Calculated properties

* Al3Sc (Pm-3m), L12 structure, under a constant hydrostatic pressure of 8 GPa, in tension along [111], other stresses relaxed, stress and strain counted from the hydrostatic state: r2SCAN transverse strain ε_⊥ orthogonal to [1-10] and the load under an applied tensile strain of 1% -0.2 %, transverse strain ε_⊥ orthogonal to [1-10] and the load under an applied tensile strain of 2.5% -0.4 %, transverse strain ε_⊥ orthogonal to [1-10] and the load under an applied tensile strain of 5% -0.7 %, transverse strain ε_⊥ orthogonal to [1-10] and the load under an applied tensile strain of 7.5% -1.0 %, transverse strain ε_⊥ orthogonal to [1-10] and the load under an applied tensile strain of 10% -1.2 %, transverse strain ε_⊥ orthogonal to [1-10] and the load under an applied tensile strain of 12.5% -1.4 %